ordered Ba₀.₅Ca₀.₅SiO₃ (P4/mmm, tetragonal) by r²SCAN => magnetic moment 0.00 Bohr magnetons per atom
HfRb₂Se₃ (C2/m, monoclinic) by r²SCAN+rVV10 => magnetic moment 0.00 Bohr magnetons per atom
U₃SrK₄O₁₂ (Im3̄m, cubic) by r²SCAN+rVV10 => magnetic moment 0.00 Bohr magnetons per atom
BaRaH₃ (P2₁/m, monoclinic) by r²SCAN => magnetic moment 0.18 Bohr magnetons per atom
ZrTeSe (P3m1, trigonal) by optB86b-vdW => magnetic moment 0.00 Bohr magnetons per atom
AgMgY (P6̄2m, hexagonal) by r²SCAN => magnetic moment 0.00 Bohr magnetons per atom
Sr2BiNbO6 (Pc) by r²SCAN => magnetic moment 0.00 Bohr magnetons per atom
rhombohedral RbGeBr3 (R3m) by r²SCAN => magnetic moment 0.00 Bohr magnetons per atom
CdHSI (Pmn2₁, orthorhombic) by vdW-DF3-opt2 => magnetic moment 0.00 Bohr magnetons per atom
BiYOS₂ (P4/nmm, tetragonal) by r²SCAN+rVV10 => magnetic moment 0.00 Bohr magnetons per atom
InNa₇S₃ (I4/mmm, tetragonal) by r²SCAN+rVV10 => magnetic moment 0.00 Bohr magnetons per atom
Hf₂Pr₂O₇ pyrochlore by r²SCAN (remark: 4f moments left out) => magnetic moment 0.00 Bohr magnetons per atom
NbTiLuO₆ (Cm, monoclinic) by r²SCAN => magnetic moment 0.00 Bohr magnetons per atom
cubic Laves phase Pt₂Yb by r²SCAN+D4 => magnetic moment 0.00 Bohr magnetons per atom
CuPdH (P4/mmm, tetragonal) by GGA-PBEsol => magnetic moment 0.00 Bohr magnetons per atom
Pt₂La₅ (C2/c, monoclinic) by GGA-PBEsol => magnetic moment 0.00 Bohr magnetons per atom
Ti₂BiRbO₆ (Imm2, orthorhombic) by LDA => magnetic moment 0.00 Bohr magnetons per atom
WNa₂Se₄ (Pnma, orthorhombic) by r²SCAN+rVV10 => magnetic moment 0.00 Bohr magnetons per atom
AlSbI5 (C2) by r²SCAN+rVV10 => magnetic moment 0.00 Bohr magnetons per atom
Li2CuP (F-43m) by r²SCAN => magnetic moment 0.00 Bohr magnetons per atom
actinium oxyiodide (AcOI) (P4/nmm, tetragonal) by r²SCAN+rVV10 => magnetic moment 0.00 Bohr magnetons per atom
Na₁₁Te₄F₃ (Imm2, orthorhombic) by r²SCAN => magnetic moment 0.00 Bohr magnetons per atom
Ag₃RhLu₅La (P4mm, tetragonal) by r²SCAN => magnetic moment 0.00 Bohr magnetons per atom
ScRhB₂O₆ (R3̄, rhombohedral) by r²SCAN+rVV10 => magnetic moment 0.00 Bohr magnetons per atom
AlInSe₂S (R3m, rhombohedral) by r²SCAN => magnetic moment 0.00 Bohr magnetons per atom
HfCd₃Cl₆ (C2/m, monoclinic) by rev-vdW-DF2 => magnetic moment 0.00 Bohr magnetons per atom
NbK₄Se₄F (P4̄3m, cubic) by r²SCAN => magnetic moment 0.00 Bohr magnetons per atom
PtPd₄MgSe (P4/mmm, tetragonal) by GGA-PBEsol => magnetic moment 0.00 Bohr magnetons per atom
GaInSe₂S (Cc, monoclinic) by r²SCAN => magnetic moment 0.00 Bohr magnetons per atom
AcPtBi (P63mc) by r²SCAN => magnetic moment 0.00 Bohr magnetons per atom
YCdTl2 (Fm-3m) by r²SCAN => magnetic moment 0.00 Bohr magnetons per atom
TiTeSe (P3m1, trigonal) by r²SCAN => magnetic moment 0.00 Bohr magnetons per atom